At the r2SCAN level, amorphous Si2Ta2O9/4H-SiC (remark: a learned potential made the glass) shows an insulator density of 4.57 g/cm³ and an insulator's optical permittivity of 2.94.
According to r2SCAN+rVV10, Fm-3m LiBr(100) on I-42d CuAlSe2(110), fit 2 has a work of separation of 0.312 J/m², a shortest distance across of 2.55 Å and an interface dipole of -1.12 eV.
At the r2SCAN+rVV10 level, the LiCl(100)/SiC(110) [F-43m] interface shows a work of separation of 0.580 J/m², a shortest distance across of 2.04 Å and an interface dipole of -1.55 eV.
At the r2SCAN+rVV10 with HSE06 band edges level, R-3m YOF(0001) on P63/mmc WSe2(0001) shows a valence offset (film less substrate) of -2.43 eV and a conduction offset (film less substrate) of 2.82 eV.
According to HSE06 with spin–orbit coupling, SiGe (Ge content 18.75%)/SiGe (Ge content 75%), pseudomorphic on Si0.75Ge0.25(001) has an electron barrier from the first layer into the second of 0.283 eV, a hole barrier from the first layer into the second of -0.563 eV, a calculated first layer's gap of 1.01 eV and a calculated second layer's gap of 0.728 eV.
At the r2SCAN+rVV10 level, Im-3m Fe(100) on Fm-3m CaS(100) shows a shortest distance across of 3.33 Å and an interface dipole of 1.43 eV.
According to r2SCAN+rVV10 with HSE06 band edges, HoRh(110) deposited on CdTe(110) (remark: this method failed a lab check: a barrier's change between two metals on one substrate; 4f levels left out) has an electron barrier of -0.00198 eV and a hole barrier of 1.29 eV.
At the r2SCAN+rVV10 with HSE06 band edges level, I4/mcm TiSb2(110) on Pmc21 AlGaN2(100) [wurtzite (11-20)] (remark: this method failed a lab check: a barrier's change between two metals on one substrate) shows an electron barrier of 1.41 eV and a hole barrier of 2.98 eV.
As measured, the interface of Ge with HfO2 has a valence band offset of 3 eV (Ge's edge is the higher, film, oxide grown by MOCVD, internal photoemission) and a conduction band offset of 2.2 eV (HfO2's edge is the higher, MBE film on nitridated Ge, internal photoemission). At the r2SCAN+rVV10 with HSE06 band edges level, Fd-3m Ge(100) on P42/nmc HfO2(001) shows a valence offset (film less substrate) of 4.70 eV and a conduction offset (film less substrate) of -0.936 eV.
At the r2SCAN level, BeCsP (space group P63/mmc, hexagonal) shows a bulk modulus of 45 GPa.
At the r2SCAN+rVV10 with HSE06 band edges level, Ru(0001) deposited on NaI(100) (remark: this method failed a lab check: a barrier's change between two metals on one substrate) shows an electron barrier of 1.53 eV and a hole barrier of 2.94 eV.
At the r2SCAN+rVV10 level, the Ir(111)/Nb(100) interface, fit 4 shows a work of separation of 5.44 J/m², a shortest distance across of 2.51 Å and a contact potential of 1.97 eV.